{"formula": "CuAu-ordered Ga2PAs", "sg": "P-4m2", "xc": "r²SCAN", "Θ_D (elastic) [K]": 395.1}
{"formula": "Co3Ni", "sg": "Imm2", "xc": "EAM (force field)", "Θ_D (elastic) [K]": 418.4}
{"formula": "Hg2PbGeO6", "sg": "R-3, rhombohedral", "case": "superlattice with a 1 + 1 repeat", "xc": "MACE-MPA-0 (machine-learned potential)", "Θ_D (elastic) [K]": 341.5}
{"formula": "Al2PAs", "sg": "R3m", "xc": "GGA-PBEsol", "Θ_D (elastic) [K]": 442.8}